Computed values

[r²SCAN+rVV10] BaPt2Sb (space group R-3m): closest Pt–Sb contact distance = 2.69 Å, closest Ba–Pt contact distance = 3.35 Å
[DFT (r2SCAN)] CaPd2Sb (space group R-3m): closest Pd–Sb contact distance = 2.70 Å, closest Ca–Pd contact distance = 2.91 Å
[DFT (r2SCAN)] Zr2MoFe3 (space group R-3m, #166): d_NN(Fe–Fe) = 2.55 Å, closest Mo–Fe contact distance = 2.56 Å, closest Zr–Fe contact distance = 2.99 Å
[DFT (r2SCAN)] Fe2Ni3Rh (space group Cmmm, #65): d_NN(Ni–Ni) = 2.52 Å, closest Fe–Ni contact distance = 2.53 Å, closest Fe–Rh contact distance = 2.54 Å
[r²SCAN+U] TlMnInF6 (space group P-31c): closest In–F contact distance = 2.09 Å, closest Mn–F contact distance = 2.13 Å, closest Tl–F contact distance = 2.80 Å
[r²SCAN+rVV10] C15H10Br2ClHgN3O (space group P-1): closest Hg–Br contact distance = 2.46 Å
[r²SCAN+rVV10] C16H15N2O3P (space group P-1, #2): closest H–O contact distance = 1.02 Å, closest C–H contact distance = 1.08 Å, closest H–N contact distance = 1.08 Å, closest C–N contact distance = 1.33 Å, d_NN(C–C) = 1.38 Å, closest P–O contact distance = 1.51 Å
[DFT (r2SCAN)] Sc2Pd2Al (space group Immm, #71): closest Pd–Al contact distance = 2.57 Å, closest Sc–Pd contact distance = 2.74 Å
[r²SCAN+rVV10] C15H10ClFO2S (space group P-1): closest C–H contact distance = 1.08 Å, closest C–F contact distance = 1.36 Å, closest C–O contact distance = 1.37 Å, d_NN(C–C) = 1.38 Å, closest O–S contact distance = 1.50 Å, closest C–Cl contact distance = 1.73 Å
[DFT (r2SCAN)] Y4ZnC2Bi (space group P-6m2, #187): closest Y–C contact distance = 2.48 Å, closest Y–Zn contact distance = 3.13 Å, closest Y–Bi contact distance = 3.33 Å
[DFT (r2SCAN)] Li4PtTiO6 (space group C2): closest Ti–O contact distance = 1.97 Å, closest Pt–O contact distance = 2.03 Å, closest Li–O contact distance = 2.06 Å
[DFT (r2SCAN)] VCo4Pt (space group P6/mmm): d_NN(Co–Co) = 2.35 Å, closest V–Pt contact distance = 2.53 Å
[DFT (r2SCAN)] LaPdZn2In (space group Imm2, #44): closest Pd–Zn contact distance = 2.52 Å, closest Zn–In contact distance = 2.69 Å, d_NN(Zn–Zn) = 2.69 Å, closest La–Pd contact distance = 3.24 Å
[DFT (r2SCAN)] Ce5ZrN6 (space group C2/m, #12): closest Zr–N contact distance = 2.33 Å, closest Ce–N contact distance = 2.48 Å
[DFT (r2SCAN)] YNiGa3Ge (space group I4mm): closest Ni–Ge contact distance = 2.25 Å, closest Ni–Ga contact distance = 2.32 Å, closest Y–Ge contact distance = 2.95 Å
[DFT (r2SCAN)] NdMoO4Br (space group P-1): closest Mo–O contact distance = 1.74 Å, closest Nd–O contact distance = 2.39 Å, closest Nd–Br contact distance = 2.98 Å
[DFT (r2SCAN)] Zn2GaAl3 (space group P63/mmc, #194): closest Zn–Al contact distance = 2.75 Å, d_NN(Ga–Ga) = 2.83 Å
[r²SCAN+rVV10] C16H19BrO2S (space group P-1, #2): closest C–H contact distance = 1.08 Å, d_NN(C–C) = 1.36 Å, closest C–O contact distance = 1.37 Å, closest O–S contact distance = 1.50 Å, closest C–Br contact distance = 1.90 Å
[r²SCAN+rVV10] Cs2H2Po (space group C2/c, #15): d_NN(H–H) = 0.75 Å, closest Cs–H contact distance = 3.67 Å, closest Cs–Po contact distance = 3.88 Å
[DFT (r2SCAN)] Ta3W2Ir (space group P4/mmm, #123): closest Ta–W contact distance = 2.76 Å, closest Ta–Ir contact distance = 2.79 Å
[r²SCAN+U] Li2CeCoF8 (space group Cmmm, #65): closest Li–F contact distance = 1.91 Å, closest Co–F contact distance = 1.96 Å, closest Ce–F contact distance = 2.10 Å
[DFT (r2SCAN)] In5Sb (space group Amm2, #38): closest In–Sb contact distance = 3.06 Å, d_NN(In–In) = 3.08 Å
[DFT (r2SCAN)] PZT 80/20 (Pb5Zr4TiO15) (space group P1, #1): closest Ti–O contact distance = 1.85 Å, closest Zr–O contact distance = 2.00 Å, closest Pb–O contact distance = 2.41 Å
[DFT (r2SCAN)] Mg2RuGa6 (space group P-3m1, #164): closest Ru–Ga contact distance = 2.57 Å, closest Mg–Ga contact distance = 2.91 Å